YZr3Al8 (#160), neutral Zr vacancy defect (next to 12 Al, 3 Y and 1 Zr), 36-atom cell, μi = μi(pure element) by DFT-HSE06 (remark: doubtful: it includes the strain energy of another functional's geometry) → E_f 1.79 eV
ScNiAl (#157), neutral Ni vacancy defect (6-fold site), 27-atom cell, μi = μi(pure element) by DFT-PBEsol → E_f 1.21 eV
MgNbRuAl (#216), neutral Mg on the Ru site, 32-atom cell, μi = μi(pure element) by DFT (LDA) (remark: doubtful: it includes the strain energy of another functional's geometry) → E_f 4.07 eV
Cu3VSe2Te2 (#35), neutral vanadium on the Te site, 32-atom cell, μi = μi(pure element) by r2SCAN+rVV10 (remark: doubtful: it includes the strain energy of another functional's geometry) → E_f 4.40 eV
GaPOS3 (P1), neutral Ga vacancy, 36-atom cell, from the pure elements by DFT-r2SCAN → E_f 4.74 eV
PbOsO3 (I41/amd), neutral Os vacancy, 40-atom cell, from the pure elements by DFT-HSE06 (remark: doubtful: it includes the strain energy of another functional's geometry) → E_f 2.41 eV
Cd2Zn3Se5 (#160), neutral Se vacancy defect (site 2 of 5), 40-atom cell, μi = μi(pure element) by MACE-MPA-0+D3(BJ) (machine-learned potential) → E_f 3.64 eV
Nb3V2CN4 (#156), neutral Nb vacancy defect (site 3 of 3), 40-atom cell, μi = μi(pure element) by PET-MAD-S 1.6 (machine-learned potential) → E_f 4.13 eV
In2Ga3As4Sb (Cm), neutral Cu interstitial, 30-atom cell, from the pure elements by DFT (LDA) (remark: doubtful: it includes the strain energy of another functional's geometry) → E_f 1.44 eV
Ca2Rh4Sn3Sb (P-4m2), neutral Rh vacancy (site 3 of 3), 30-atom cell, from the pure elements by PET-OMat-S (machine-learned potential) → E_f 0.98 eV
PtCuAl2 (#225), neutral Pt on the Cu site, 32-atom cell, μi = μi(pure element) by DFT-PBEsol → E_f -1.16 eV
BaFe2Al9 (P6/mmm), neutral Al vacancy (10-fold site), 24-atom cell, from the pure elements by MACE-MPA-0 (machine-learned potential) → E_f 1.78 eV
Ga6P3As2Sb (Cm), neutral As vacancy (site 1 of 2), 36-atom cell, from the pure elements by DFT-r2SCAN (remark: doubtful) → E_f 2.97 eV
MgZn6O7 (#44), neutral O vacancy defect (site 1 of 4), 28-atom cell, μi = μi(pure element) by DFT-HSE06 (remark: doubtful: it includes the strain energy of another functional's geometry) → E_f 4.97 eV
Mg3ScPt12 (#123), neutral Sc on the Mg site (site 2 of 2), 32-atom cell, μi = μi(pure element) by DFT-HSE06 (remark: doubtful: it includes the strain energy of another functional's geometry) → E_f -2.12 eV
Ca2RuIr3Si4 (#115), neutral Ru vacancy defect, 40-atom cell, μi = μi(pure element) by MACE-MPA-0 (machine-learned potential) → E_f 1.82 eV
SrRuCoAs2 (#119), neutral Ru on the Co site, 25-atom cell, μi = μi(pure element) by DFT-PBEsol → E_f -0.04 eV
SrNi2Ge (#194), neutral Sr vacancy defect, 32-atom cell, μi = μi(pure element) by DFT-PBEsol → E_f 2.89 eV
MgNi6Ga8 (#148), neutral interstitial Ni, 30-atom cell, μi = μi(pure element) by PET-OMat-S (machine-learned potential) → E_f -0.14 eV
Ti5Mn4Co (P4/mmm), neutral Ti vacancy (site 2 of 3), 40-atom cell, from the pure elements by MACE-MPA-0 (machine-learned potential) → E_f 3.70 eV
La5Cu4P4O4Cl2 (I4/mmm), neutral P-on-Cl antisite, 38-atom cell, from the pure elements by DFT-HSE06 (remark: doubtful: it includes the strain energy of another functional's geometry) → E_f 6.34 eV
Sr2ZnGa4Al3 (#115), neutral Al on the Ga site (site 1 of 3), 30-atom cell, μi = μi(pure element) by DFT-r2SCAN → E_f 0.27 eV
Na3Ca3AlP4 (#186), neutral P on the Al site, 44-atom cell, μi = μi(pure element) by r2SCAN+rVV10 (remark: doubtful: it includes the strain energy of another functional's geometry) → E_f 2.75 eV
SrLa3Al8 (#8), neutral interstitial La, 36-atom cell, μi = μi(pure element) by MS0 (remark: doubtful: it includes the strain energy of another functional's geometry) → E_f 4.88 eV
Mg3Cd2HgTe6 (#8), neutral Te vacancy defect (site 3 of 6), 36-atom cell, μi = μi(pure element) by N12 → E_f 1.79 eV
LuNi4Cd (#216), neutral Lu vacancy defect, 24-atom cell, μi = μi(pure element) by SevenNet-0 (machine-learned potential) → E_f 3.50 eV
BaPd6Si4 (#187), neutral Si vacancy defect (8-fold site), 33-atom cell, μi = μi(pure element) by DFT-r2SCAN → E_f 0.95 eV
NbMo3S3Se5 (#8), neutral S vacancy defect (next to 3 Mo), 24-atom cell, μi = μi(pure element) by DFT (LDA) (remark: doubtful: it includes the strain energy of another functional's geometry) → E_f 3.94 eV
Fr2Ni3S4 (Fmmm), neutral Fr vacancy, 36-atom cell, from the pure elements by r2SCAN+rVV10 → E_f 2.86 eV
Mg8Bi (#139), neutral Bi vacancy defect, in the magnesium-rich limit, using a cell of 72 atoms by SCAN (remark: doubtful: it includes the strain energy of another functional's geometry) → E_f 1.34 eV
Ba2CuO2F2 (I4/mmm), neutral O interstitial, 35-atom cell, from the pure elements by DFT-PBEsol → E_f 0.30 eV
VPd12Ag3 (#123), neutral Ag vacancy defect (site 2 of 2), 32-atom cell, μi = μi(pure element) by DFT-r2SCAN → E_f 1.46 eV